| Formula | Space group | Functional | Result |
|---|---|---|---|
| Co3Mn4 | R-3, no. 148 | r²SCAN | magnetization M 1.87 μB/atom |
| RuMoP | Pnma, no. 62 | r²SCAN+rVV10 | volume 13.4 Å³ per atom |